PdSnSe2 (No. 166); r²SCAN+rVV10; theoretical density 7.56 g/cm3; E_compound − E_competing phases 124 meV atom⁻¹; cohesive energy 3.67 eV per atom; N(EF) 0.58 per eV per atom
CaNdYBeO5 (No. 33); DD-RSH-CAM (remark: 4f levels left out); computed band-gap energy 6.9 eV
orthorhombic perovskite KNbO3; HSE06; computed band-gap energy 3.3 eV
RbKTe (No. 129); r²SCAN+rVV10; a-axis lattice thermal conductivity at room temperature (r2SCAN, phonon BTE) 0.92 W/(m K); κph(300 K) parallel to b from the Peierls–Boltzmann equation at the r²SCAN level 0.92 W/(m K); c-axis lattice thermal conductivity at room temperature from the Boltzmann transport equation with r2SCAN 0.73 W/(m K); r2SCAN BTE mean free path Λ50 at 50% thermal conductivity accumulation at room temperature 7.2 nm; directionally averaged lattice thermal conductivity κl at room temperature for a monoisotopic composition (Peierls–Boltzmann equation, r2SCAN) 0.86 W/(m K); 4ph scattering rate Γ_4ph normalised by the total rate for heat-carrying modes at room temperature (BTE with r2SCAN force constants) 24.0 %
α-Sr2CrO4 (No. 139); r²SCAN; maximum atomic magnetic moment μ_max 1.59 μ_B; saturation magnetization 0.00 T; magnitude of the spin polarization at the Fermi level 0.00 %; energy of the lowest non-ferromagnetic order relative to the ferromagnetic state -15 meV per magnetic atom
Zr3C2N (No. 164); r²SCAN; bulk modulus B 240 GPa
CaCuGe2O6 (No. 15); Meep, on r²SCAN+U with the gap of HSE06; wire-grid PER at 193 nm 9.0 dB; 193 nm transmittance as a wire-grid polarizer 58 %
SrPt2 (Fd-3m); r²SCAN; ωp,mid/ωp,max (principal values) 1; integrated solar absorptance A_sol of an optically flat surface 40 %; luminous transmittance in daylight (10 nm film) 27 %; plasmonic figure of merit −ε′/ε″ at 633 nm 0.48; R(633 nm) 64 %; variation of reflectance R with polarisation at 633 nm 0 points